DFT results

crystal & theory & shortest Al-Cu distance (adsorbate Al, surface Cu) [Å] & d_min(Al_ads-Al_surf) [Å] & shortest C-Al distance (adsorbate C, surface Al) [Å] & maximum Al–C bond distance in the adsorbate [Å] & maximum C-C bond length within the adsorbate [Å] \\
\hline
Al(CH3CH(CH2)CH3)Cp adsorbed on Al/Cu-terminated θ-CuAl2(101) & rev-vdW-DF2 & 2.34 & 3.03 & 2.38 & 2.39 & 1.54 \\